Ag2 Cu2 In1 Mg1 Sc2 [P-4m2, No. 115] | r2SCAN | density: 6.746 g/cm³ | mean distance to the nearest neighbour: 2.821 Å | mean distance from the Mg site to its 8 nearest neighbours: 2.811 Å
Co1 Rh3 Ru4 [Pm, No. 6], +1.6% (001) biaxial strain, out-of-plane dimension fixed | PBEsol | theoretical band gap: 0.0 eV
AlCrRh4Ga2 [P4/mmm], at 12 GPa | MACE-MPA-0 (machine-learned potential) | volume: 13 Å³/atom
LiNbRhTl [F-43m] | vdW-DF-C09 | elastic constant C44: 65.11 GPa | Poisson's ratio (Hill average): 0.337 | longitudinal speed of sound in a polycrystal: 4.512 km/s | transverse speed of sound in a polycrystal: 2.236 km/s | elastic Debye temperature: 296.5 K
C1 Mg1 Ni2 Ru1 [P4/mmm, No. 123] | MACE-MPA-0 (machine-learned potential) | formation energy: -0.1 eV/atom
Ag1 As4 Hf2 [P-4m2, No. 115] | r2SCAN | density of states within about 0.2 eV of the Fermi level: 0.146 states/eV per atom
Ag2 Al4 Cu1 Ir1 [P3m1, No. 156], +1% (0001) biaxial strain | HSE06 | density of states within about 0.2 eV of the Fermi level: 0.190 states/eV per atom
SnGa4O7 [Pc] | HSE06 (remark: doubtful) | hole mass (harmonic mean over directions): 2.068 m_e
Bi1 Se3 Si1 [R-3, No. 148] | B1WC | theoretical smallest direct gap: 1.492 eV
Cd1 O3 Zn2 [P3m1, No. 156], +2.25% (10-10) biaxial strain, out-of-plane dimension fixed | MACE-MPA-0 (machine-learned potential) | energy relative to the unstrained cell: 10.84 meV/atom | mean in-plane stress, positive in tension: 5.339 GPa
Ir7 Ni2 Rh1 [P3m1, No. 156], uniaxially strained by +1.5% along [0001] | r2SCAN | mean transverse strain: -0.432 %
strontium astatide (SrAt2) [P-3m1, No. 164] | MVS | hole mass (harmonic mean over directions): 0.740 m_e
Au5 Pd4 [I4/mmm, No. 139] | SevenNet-0 (machine-learned potential) | lowest optical phonon at the zone centre (negative if imaginary): 59.66 cm⁻¹
C3 Cr1 Ta1 Ti1 [Imm2, No. 44] | r2SCAN | density: 8.552 g/cm³ | mean distance to the nearest neighbour: 2.155 Å | lattice constant a: 3.093 Å | lattice constant b: 4.368 Å | lattice constant c: 9.108 Å | mean distance from the Ti site to its 6 nearest neighbours: 2.170 Å
gallium niobate (GaNbO4) [C2/m, No. 12], +3% (001) biaxial strain | r2SCAN (remark: doubtful) | mean electron effective mass: 2.08 m_e
orthorhombic silicon disulfide, -4.5% (010) biaxial strain | HSE06+D3 | theoretical band gap: 3.9 eV